diamond cubic Si, boron–chromium complex (B_Si–Cr_i), minimum-energy configuration at every charge state
functional: DFT-HSE06
relaxation volume of the defect with charge +1, electron chemical potential at the VBM: -8.2 Å3
relaxation volume ΔV_rel of the +1 charge state, Fermi energy at the conduction band edge: -11.1 Å3
lower bound over defect orientations of the formation energy change per unit tensile biaxial strain in the (001) plane, charge +1, Fermi level at VBM: 31 meV/%
largest (most positive) strain derivative of the formation energy among defect orientations, (001) biaxial tension, charge state +1, Fermi level at the valence band maximum: 79 meV/%
minimum ∂E_form/∂ε over orientations, uniaxial tension along [110] with lateral relaxation, charge state +1, Fermi level at Ev: 1 meV/%
max ∂E_form/∂ε for [110] uniaxial stress, tension positive, maximum taken over orientations, charge state q = +1, εF = VBM: 49 meV/%

Ce-alloyed polar Pca2₁ ZrO2 with Ce on 6.25% of cation sites, (001)-oriented film at +1% epitaxial strain, biaxial, one Zr30Ce2O64 special quasirandom structure, uniform switching in which polar layers become spacers and vice versa
functional: r2SCAN+rVV10
remark: this method missed its lab check; real films switch at far lower fields
intrinsic Ec from the steepest slope of the path (forward): 8.4 MV/cm
backward intrinsic coercive field (maximum-slope estimate from the switching path): 8.3 MV/cm

a-Al3O3N, reaction Al-N + H2O → Al-OH + H-N of one molecule with one Al-N bond, at one 1.88 Å bond picked for a low product, with the attacked Al bonded to 4 O and 1 N, and the leaving N to 4 Al at angles of 89°, 109° and 110° to the bond
functional: r2SCAN on r2SCAN+rVV10 geometries
remark: the same calculation in r2SCAN+rVV10 missed its lab check on reaction energies; a learned potential made the glass; other bonds change too; the search is unsure in glasses with a metal; the molecule splits at another bond first; the attacked bond doesn't fully break
reaction energy ΔE referenced to the isolated molecule and the bare glass, negative if favorable: -1.02 eV

conversion of adsorbed Ru(CH2CHCH2) and adsorbed oxygen into adsorbed Ru(CH2CHCH) and adsorbed OH on Ru(0001)
functional: optB88-vdW//rev-vdW-DF2
remark: this method puts whole depositions too far uphill
reaction energy E_rxn, non-interacting separate adsorbates: 0.65 eV

vacancy-compensated Ga-doped Pca2₁ ZrO2, Ga on 6.25% of cation sites and vacancies on 1.56% of O sites, (001) film, +1% biaxial strain, Zr30Ga2O63 SQS cell, single domain, axis 1 = long axis, axis 3 ∥ P (fluorite reference)
functional: r2SCAN+rVV10
remark: not checked against measurements
second-order elastic constant C11: 280 GPa
second-order elastic constant C22: 366 GPa
second-order elastic constant C33: 372 GPa
second-order elastic constant C23: 123 GPa
second-order elastic constant C13: 90 GPa
second-order elastic constant C12: 99 GPa

scission of surface-bound Mo(C6H6)2 into surface-bound Mo(C6H6) and C6H6 on Mo(110)
functional: r2SCAN+rVV10//rev-vdW-DF2
remark: the same calculation in rev-vdW-DF2 missed its lab check; the path may rise further; only an estimate, as no saddle converged
activation barrier relative to the adsorbed reactant: 0.07 eV
apparent activation barrier, referenced to the gas-phase reactant: -2.21 eV

amorphous InGaZnO4 of low density (5.24 g/cm³), Ga atom (bonded to 4 O at 1.81 to 1.87 Å) (the lower in coupling of 2 such), defect-free, quenched sample 5
functional: DFT-r2SCAN
remark: such values missed their lab check; a learned potential made the glass
gallium-71 quadrupolar coupling C_Q: -5.5 MHz
electric field gradient asymmetry parameter: 0.47

monoclinic HfO2 (P21/c, No. 14), substitutional chromium impurity at the hafnium site, charge +1, spin 1/2, about C1 symmetry, nucleus: Hf with 7 O at 2.05 to 2.28 Å, 3.32 Å from the atom with the most spin
functional: r2SCAN on HSE06 geometries
site spin magnetisation (Voronoi-cell integration): 0.004 electrons

buckled-dimer p(2×2) phase of the clean Si0.5Ge0.5 (100) face, reaction Ge2H6 → GeH2(GeH3)* + H*, A = 1.22 nm² per cell
functional: optB88-vdW//r2SCAN+rVV10
remark: r2SCAN+rVV10 missed its lab check on barriers; a lower path may exist; one random arrangement of the alloy
energy barrier with respect to the adsorbed state: 0.30 eV
energy of the transition state with respect to the separated reactants: -0.39 eV

the aqueous reaction NH3 + SiH(SiH3)3 → SiH(NH2)(SiH3)2 + SiH4, undissociated molecules at 1 mol/L in pure water, no explicit solvent
functional: ωB97M-V/C-PCM//B3LYP-D4
remark: checked against only a few measurements
ΔG_rxn at 25 °C: -23.6 kJ mol⁻¹

Si(100)-(2×1):Cl with one Cl per dimer atom versus amorphous HfO2 with 6.7 OH nm⁻², initial uptake of MoO2Cl2 after the inhibitor butanethiol (100 Pa; a layer with a one-molecule gap in each cell wherever it stays), precursor partial pressure 10 Pa
functional: transition-state theory on optB88-vdW//r2SCAN+rVV10 (no better than guessing on published processes)
remark: r2SCAN+rVV10 missed its lab check on sticking probabilities; first steps on ideal surfaces, not a film's selectivity; one patch of a glass that a learned potential made; the limits are for a further step that takes 1 s or no time; this approach missed its lab check on selectivity
lower bound on log10 of the ratio of the uptake rate on Cl-terminated Si to that on HfO2 at 250 °C: -13.7
upper limit at 250 °C of log10(uptake rate on Cl-terminated Si / uptake rate on HfO2): -6.9

PSG with a cation fraction P/(P + Si) of 1/9 (model Si32P4O74), one CO molecule, most favorable site in one cell, center to nearest glass atom 3.23 Å before insertion, shortest contact after insertion 3.14 Å for C–O
functional: rev-vdW-DF2 on r2SCAN+rVV10 geometries
remark: not checked against measurements; the glass is a bond-switching model
E_sol (vs. free gas, < 0 if bound): -0.35 eV